DFT results

LuOI in P4/nmm | DFT-r2SCAN | ion-clamped dielectric constant (r²SCAN) 4.61
HfPdSb in #62 | r2SCAN, for the best-conducting or the mean polarisation | lowest plasmon energy for the most conductive or the average polarisation 17.78 eV
Li$_{3}$ClF$_{6}$ in #12 | DFT-HSE06 | high-frequency dielectric constant 2.28 | frequency of the lowest Γ-point optical mode -103 cm^-1 | maximum zone-center phonon frequency with LO-TO splitting 761 cm^-1
Ba$_{8}$Pt$_{3}$ in #148 | DFT-r2SCAN | ρ 5.61 g/cm³ | energy relative to the most stable decomposition products 77 meV atom⁻¹ | cohesive energy E$_{c}$ 3.57 eV per atom | electronic DOS g(E$_{F}$) 0.71 per eV per atom
ordered Cs$_{0.5}$Li$_{0.5}$Cl in #129 | r2SCAN+rVV10 | lowest optical phonon frequency 34 cm^-1 | lowest polar phonon frequency 72 cm^-1 | width of the range with a negative dielectric constant within the 30–330 cm⁻¹ window 0 cm^-1
Bi$_{2}$InAlSe$_{6}$ in #6 | optB86b-vdW | net magnetic moment μ 0.00 μB per atom
Hg$_{3}$TeS$_{2}$ in #44 | DFT-HSE06 | theoretical energy band gap 0.00 eV
Y$_{7}$Ir$_{2}$Se$_{2}$ in #44 | r2SCAN+rVV10, from the optical spectrum | ω$_{p}$,intra 1.45 eV
PtSnS in #29 | r2SCAN+rVV10 | theoretical energy band gap 0.78 eV
K$_{2}$ZnTiSe$_{4}$ in #5 | r2SCAN+rVV10 | formation energy -1.29 eV per atom
RhP3 in Im-3 | DFT-r2SCAN | net magnetic moment μ 0.00 μB per atom
ScVB$_{4}$ in #71 | DFT-PBEsol | ρ(300 K) for 8 nm × 8 nm wire 33.2 μΩ-cm
InAlP$_{2}$S$_{8}$ in #16 | optB86b-vdW | net magnetic moment μ 0.00 μB per atom
SrPt$_{3}$As in #99 | DFT-r2SCAN | net magnetic moment μ 0.00 μB per atom
NaBa$_{2}$NH$_{2}$ in #164 | r2SCAN+rVV10 | ρ 4.12 g/cm³ | energy relative to the most stable decomposition products 73 meV atom⁻¹ | cohesive energy E$_{c}$ 3.04 eV per atom
Sc$_{3}$AsO$_{6}$ in #199 | r2SCAN+D4 | frequency of the lowest Γ-point optical mode 147 cm^-1 | maximum zone-center phonon frequency with LO-TO splitting 721 cm^-1 | smallest principal static dielectric constant 18.25
YRhSi$_{2}$ in #63 | DFT-PBEsol | logarithmically averaged phonon energy ħω_log 15.7 meV | London penetration depth λ$_{L}$ in the clean limit 50 nm | ξ$_{clean}$ 151 nm | relative spread of the superconducting gap Δ$_{k}$ across the Fermi surface 27 % | λ⟨ω²⟩ 330 meV²
CsK$_{4}$LiSb$_{2}$ in #194 | DD-r2SCANH with spin-orbit coupling | theoretical energy band gap 1.60 eV
Pb$_{2}$MgWO$_{6}$ in #31, temperature: 300 | Boltzmann equation in PET-MAD, on a structure that the potential relaxed and DFT didn't | directionally averaged lattice contribution to the thermal conductivity at 300 K (MLFF + BTE) 1.37 W m-1 K-1 | highest principal lattice thermal conductivity at 300 K from the Peierls–Boltzmann equation with a machine-learned force field 1.72 W m-1 K-1 | smallest principal value of the MLIP-based BTE lattice thermal conductivity tensor at 300 K 1.10 W m-1 K-1 | highest-to-lowest directional ratio of lattice thermal conductivity κ$_{l}$ at 300 K obtained by solving the BTE with a machine learning potential (MLP) 1.57 | mean lattice contribution to the thermal conductivity at 300 K with all elements monoisotopic (Boltzmann equation, machine-learnt potential) 1.37 W m-1 K-1 | mode-averaged relative phonon linewidth ⟨Γ/ω⟩ (MLFF + BTE, 300 K) 6.3 %
NaCaLuH$_{6}$ in #174 | at 0 K, r2SCAN | largest clamped electro-optic coefficient 0.27 pm/V | maximum clamped n³r/ε (ε along the applied field) 0.26 pm/V | clamped n³r along the optimal direction 2.3 pm/V
K$_{2}$Li$_{2}$TiSe$_{4}$ in #21 | DFT-HSE06 | theoretical direct band gap 2.69 eV
CsNbMoO$_{6}$ in #46 | DFT-HSE06 | theoretical direct band gap 4.27 eV | ρ 4.83 g/cm³ | energy relative to the most stable decomposition products 3 meV atom⁻¹
AgSn$_{3}$SbTe$_{5}$ in #160 | DFT-HSE06 | theoretical energy band gap 0.35 eV
YAu$_{2}$Sn in #225, wavelength: 633, thickness: 10 | DFT-PBE | lowest plasma energy E$_{p}$ over electric-field directions 6.42 eV | power reflection coefficient at 633 nm 67 % | −Re(ε)/Im(ε) at a wavelength of 633 nm 0.70 | CIELAB L* 84 | CIE a* -1 | CIELAB b* 10